[DD-PBE0] interstitial chlorine in amorphous indium gallium zinc oxide (In:Ga:Zn = 4:2:3), at a site where it rests at charge -1 as a chloride ion, with Cl bonded to Zn at 2.62 Å, In at 2.71 Å, Zn at 2.78 Å, In at 2.82 Å, In at 2.82 Å, Fermi level at the conduction band minimum, against ½Cl2 (remark: a learned potential made the glass; not checked against measurements; one site in one model; includes a lasting rearrangement of the glass): formation energy in charge state -1 = -1.79 eV
[DFT-r2SCAN] zinc blende InP (F-43m), P–Mg defect pair (P_In–Mg_In), charge -1, C1 symmetry, local vibrational mode: the 7th highest of 14 found about its light atoms, mostly of atoms other than the defect's P and Mg, in a phonon gap (remark: further local modes may be missing): E_kin(atom)/E_kin(mode) for one P at 2.23 Å from the defect P = 0.30, E_kin(atom)/E_kin(mode) for one P at 2.28 Å from the defect P = 0.26, E_kin(atom)/E_kin(mode) for one P at 2.26 Å from the defect P = 0.06, kinetic energy distribution (KED) fraction for one phosphorus atom 2.56 Å from the defect's magnesium = 0.05, fraction of the mode's kinetic energy on a P atom 2.51 Å from the defect's Mg atom (larger fraction of 2 such atoms) = 0.04, fraction of the mode's kinetic energy on a P atom 2.51 Å from the defect's Mg atom (smaller fraction of 2 such atoms) = 0.04
[DFT-HSE06] amorphous Al2O3 layer on beta-Ga2O3(-201), O atom (bonded to 1 H at 0.96 Å and 3 Ga at 1.95 to 2.22 Å; bonded to the added H; 3.2 Å into the β-Ga2O3 from the interface) at interstitial H (charge +1; 4.0 Å into the β-Ga2O3 from the interface) in a stack (remark: one small model of the interface; the glass has partly ordered): IAO partial charge on O in the ground state = -0.66 e
[r²SCAN+rVV10] pristine Pt(111), N atom (in H3N2; bonded to 2 H and N, and to Pt of the surface) of the adsorbed product of the step N2H4 → NHNH2* + H* (N2H4 dissociates at a bond to H), adsorbed at a surface density of 0.94 × 10¹⁴ per cm² (remark: the program warned about the relaxation's electronic state; the product may have lower forms): bonded N–H distance = 1.02 angstrom, N–N bond length = 1.44 angstrom, nitrogen–platinum bond distance to the surface = 2.11 angstrom, height above the topmost non-hydrogen atom of the adsorbate-free surface = 1.9 angstrom
[r²SCAN ΔSCF on r²SCAN+rVV10 geometries] amorphous Si2N2O with surface densities of 1.7 NH2, 3.4 OH and 3.4 NH per nm², O atom (in HO2; bonded to O, and to Si of the surface) of the adsorbed product of the step NH2* + H2O2 → OOH* + NH3, adsorbed at a surface density of 0.85 × 10¹⁴ per cm² (remark: not checked against measurements; one small patch, and a learned potential made the glass; the surface is metastable, as it has a lower form; the product may have lower forms; less sure, as electrons probably drifted into a level that the hole pulls down): ΔE_B(O 1s) relative to gas-phase H2O2 (O bonded to H and O) = -2.56 eV, final-state contribution to the O 1s core-level shift vs. gas-phase H2O2 O bonded to H and O = -2.15 eV
[r²SCAN+rVV10] short-circuited TiC(111)/Hf0.5Zr0.5O2(001)/TiC(111) capacitor with a polar Pca2_1 film and Ti-terminated electrodes, 8 cation planes thick, ordered alloy, rock-salt TiC strained to fit the film, abrupt single-domain model, polarization counted from cubic fluorite, polarized from bottom to top, with one O moved from the film's outermost layer into the electrode at the top interface, one per 79 Å², neutral cell, planes counted from the interface that the polarization points away from (remark: not checked against measurements; an electrode reconstructed; the defect may be spread over several sites; the film became distorted at an interface): DOS at the Fermi level in cation layer 7 = 0.063 per eV per cation, DOS at the Fermi level in cation layer 8 = 0.26 per eV per cation
[PBEsol on r²SCAN geometries] trigonal Al3Ni2 (P-3m1), Sc diffusion by exchange with a vacancy, begun from Sc on an Ni site and an Ni vacancy, lowest pair configuration with Sc relocated to an Al site (remark: not checked against measurements; an upper bound; activation energies built on it missed their lab check): barrier to migration parallel to the (001) plane = 2.35 eV, E_m (3D), upper bound = 2.48 eV, highest saddle-point energy for solute jumps, relative to the most stable solute–vacancy pair = 1.55 eV
[HSE06 on r²SCAN geometries] amorphous InZnO_x (In/Zn = 2/1), O atom (bonded to 2 In and 2 Zn; 3.70 Å from the defect) at interstitial H (charge -1; as H on metal; nearest metals Zn at 1.6 Å, Zn at 2.2 Å, Zn at 2.7 Å, In at 2.8 Å and Zn at 3.0 Å) (remark: such values missed their lab check; a learned potential made the glass; usually not the lowest form at this charge; includes a lasting rearrangement of the glass): ¹⁷O C_Q = -2.60 MHz
[PBEsol ΔSCF on r²SCAN geometries] Mo(110)/a-Al2O3/Mo(110) MIM structure with 6.2 added oxygen atoms per nm², O atom (bonded to 3 Al at 1.76 to 1.94 Å; 2.7 Å from the defect's centre; 3.6 Å into the amorphous Al2O3 from the electrode's outer plane) at interstitial Cl (2.2 Å into the amorphous Al2O3 from the electrode's outer plane) in a stack (remark: atoms' shifts narrowly missed their lab check; one small model of the interface; the stack has a lower, rebuilt form; includes a wider rearrangement of the stack): O 1s core-level shift relative to the same atom in the defect-free structure = -0.80 eV, initial-state contribution to the O 1s core-level shift relative to the same atom without the defect = -1.02 eV, final-state (screening) contribution to the O 1s binding energy shift relative to the same atom in the defect-free structure = 0.22 eV
[r²SCAN ΔSCF on r²SCAN+rVV10 geometries] hydroxylated anatase TiO2(001), with 4.7 terminal OH per nm², surface O atom (bonded to H and Ti, and to Ti of the adsorbate; donating an H bond to O; 0.3 Å above the adsorbate-free surface's top heavy atom) beside the adsorbed product of the step O-Ti(OtBu)3* + H2O → O-Ti(OH)(OtBu)2* + tBuOH (earlier: Ti(OtBu)4 binds at O-H and loses OtBu as tBuOH), coverage 0.78 per nm² (remark: its lab check passed, but had no case like this; the real surface's full reconstruction is left out; the product may have lower forms): O 1s core ionization energy (relative to the vacuum level of the surface with no adsorbate, calibrated using one experimental peak) = 536.90 eV, O 1s chemical shift referenced to the substrate's own O 1s line = 1.24 eV, initial-state component of the O 1s binding energy shift with respect to the substrate line = 0.12 eV, relaxation contribution to the O 1s chemical shift with respect to the substrate peak = 1.12 eV
[DFT-r2SCAN] 4H-SiC (P63mc), N on C's site next to a vacancy of C, on the hexagonal site of C and the quasi-cubic site of C, net spin 1 μB at charge +2 and 0 μB at charge +1 (remark: a lower electronic state was found; the pair isn't bound at some charges; other motions may carry the capture; the carrier changes its orbital on the way; such barriers missed their lab check, and real ones can be far lower): nonradiative electron capture barrier in the Marcus approximation, charge state +2 before capture = 0.33 eV
[LAK ΔSCF on r²SCAN geometries] a-InGaZnO (In:Ga:Zn = 10:1:1), Ga atom (with a share of the trapped electrons; neighbours O at 1.82, 1.85 and 1.88 Å; nearest metal In at 2.69 Å; 4.02 Å from the defect) at interstitial H (charge -1; as a hydroxyl; nearest metals In at 2.6 Å, In at 2.6 Å, In at 2.8 Å, In at 2.9 Å and Zn at 2.9 Å) (remark: not checked against measurements; a learned potential made the glass; metals trap two of the electrons, and in HSE06 such forms are almost never as stable as charge +1; includes a lasting rearrangement of the glass; without the cell's charged background, about 0.2 eV higher per unit of positive charge): ΔE_B(Ga 2p) with respect to the pristine-film Ga average = -0.44 eV